DFT results

- α-cristobalite SiO2(101) slab with single (Q3) silanols at a coverage of 4.9 nm⁻², C atom (in C8H22HfN3; bonded to 2 H, N and C; one of 4 alike) of the adsorbed product of the step O-Hf(NEt2)3* + NH3 → O-Hf(NH2)(NEt2)2* + HNEt2 (earlier: Hf(NEt2)4 binds at O-H and loses NEt2 as HNEt2), surface coverage 0.61 nm⁻²: PBEsol ΔSCF on r2SCAN+rVV10 geometries (remark: its lab check passed, but had no case like this; the product may have lower forms) carbon 1s ionisation energy referred to the adsorbate-free surface's vacuum level after calibration against a single measured line 290.77 eV
- F-terminated m-HfO2(-111) (18.3 F nm⁻²), C atom (in C2H6In; bonded to 3 H and In; one of 2 alike) of reacted InMe3 (split into C2H6In (on F) and CH3 (on Hf)), surface coverage 0.76 nm⁻²: HSE06 ΔSCF on r2SCAN+rVV10 geometries (remark: its lab check passed, but had no case like this; the surface is metastable, as it has a lower form; other products may be lower) carbon 1s ionisation energy referred to the adsorbate-free surface's vacuum level after calibration against a single measured line 290.54 eV
- p(2×1)-O/Mo(110) (0.5 ML, threefold hollow), C atom (bonded to H and 2 C; one of 5 alike) of intact adsorbed benzaldehyde, surface coverage 0.89 nm⁻²: r2SCAN ΔSCF on r2SCAN+rVV10 geometries (remark: its lab check passed, but had no case like this) C 1s core-electron binding energy (CEBE) from EF on a scale anchored to one measured line 283.90 eV
- clean Si(100)-p(2×2) surface with asymmetric dimers, C atom (bonded to O and Cr, and to Si of the surface) of intact adsorbed Cr(CO)6, surface coverage 0.85 nm⁻²: HSE06 ΔSCF on r2SCAN+rVV10 geometries (remark: its lab check passed, but had no case like this; less sure, as electrons probably drifted into a level that the hole pulls down) carbon 1s ionisation energy referred to the adsorbate-free surface's vacuum level after calibration against a single measured line 290.88 eV